Simulation summary

r2SCAN with HSE06 band edges gives the point defect F_O in BaGeO6Te in P-6c2 a number of unpaired electrons in the +1 charge state of 0.00, a number of unpaired electrons in the 0 charge state of 1 and a number of unpaired electrons in the -1 charge state of 0.00.
r2SCAN with HSE06 band edges gives the point defect Ge_As in tantalum cobalt arsenide Ta4Co5As5 in I-4 (8g (0.09, 0.21, 0.75)) a zero-phonon energy for electron capture at a centre of charge 0 of 1.02 eV, a Franck–Condon relaxation energy on electron trapping by the 0 charge state of 0.32 eV, an average phonon energy for electron capture in charge state 0 of 29 meV, a Huang–Rhys factor (lower bound) for electron capture in the 0 charge state of 11.1, a configuration-coordinate crossing-point barrier for electron capture by the 0 charge state of 0.39 eV and an Eem (radiative e⁻ capture, initial charge 0) of 0.70 eV.